Simulation summary

Ga$_8$TeSe$_5$S$_2$ (P1), substitutional cadmium impurity at the gallium site (site 6 of 8), 1/16 substitution by rVV10 (remark: doubtful: the moment doesn't fit the electron count, so bands are partly filled on this k-mesh) → net spin magnetization integrated over the cell 0.534 Bohr magnetons, maximum site-projected spin moment 0.035 Bohr magnetons
(110)-oriented AgHS surface (Ama2), film 10.8 angstroms in thickness by HSE12s → ionization energy 6.12 eV
CuAg$_2$InTiSe$_4$ (P$\bar{4}$2m) by GGA-PBEsol → atomic volume 25.6 A^3/atom
(100)-oriented MgHg$_2$Zn$_2$Se$_5$ surface (I$\bar{4}$m2), film 8.3 angstroms in thickness by r2SCAN+D4 → electron affinity χ 4.25 eV
cubic ZnS, substitutional bismuth impurity at the sulfur site, 1/16 substitution by PET-OMat-S (machine-learned potential) → substitutional energy 3.68 eV
Li$_2$TlMnBr$_6$ (P$\bar{1}$) by PET-OMat-S (machine-learned potential) → incompressibility 13 GPa
BeCdSe$_2$ (Pmn2$_1$), substitutional magnesium impurity at the beryllium site, 1/8 substitution by r2SCAN meta-GGA → lattice parameter a 3.971 Å, b 8.140 Å, c lattice constant 5.668 Å, avg. dopant–NN distance (4 neighbors) 2.545 Å, volume change per atom 2.804 %
(11$\bar{2}$0)-oriented Pt$_2$PdNi$_4$ surface (R3m), film 4.0 angstroms in thickness by r2SCAN meta-GGA → D(E) averaged from about 0.2 eV below to about 0.2 eV above E$_F$ 0.805 states/eV per atom, spin polarization near the Fermi level -58.86 %, maximum site-projected spin moment 1.218 Bohr magnetons
AgCuCdSiTe4 (I-4), Ga substituting for Cd, 1 in 5 by r2SCAN+D4 (remark: doubtful) → net spin magnetization integrated over the cell 0.250 Bohr magnetons, maximum site-projected spin moment 0.045 Bohr magnetons
MgLa$_2$MnO$_6$ (R$\bar{3}$) by PBEsol+DMFT → largest persistent d-electron local moment in the paramagnet 2.924 Bohr magnetons, largest instantaneous d-electron local moment 3.127 Bohr magnetons
BaMgBiH (P4/nmm) by GGA-PBEsol → atomic volume 25.3 A^3/atom
Hf$_2$SnSSe$_5$ (Cm) by HSE06+D3(BJ) → calculated largest eigenvalue gap in the neighborhood of the Fermi level 0.730 eV, calculated ε(lowest unoccupied) − ε(highest occupied) 0.730 eV
AgAlS2 (Pna21), (100) surface, 6.6 Å film by GGA-PBEsol → γ$_{surf}$ 0.28 J/m^2
(100)-oriented BaMgAsF surface (P4/nmm), film 6.5 angstroms in thickness by GGA-PBEsol → γ$_{surf}$ 0.82 J/m^2
BaCaZnS$_3$ (Cmcm), neutral native calcium interstitial, relative to the pure elements, supercell of 36 atoms by HSE06 hybrid DFT (remark: doubtful: it includes the strain energy of another functional's geometry) → energy of formation 2.20 eV
La5CS4, (110) film, about 13 Å thick ({210} on the underlying cubic axes), with Y for the outermost La by GGA-PBEsol → D(E) averaged from about 0.2 eV below to about 0.2 eV above E$_F$ 0.433 states/eV per atom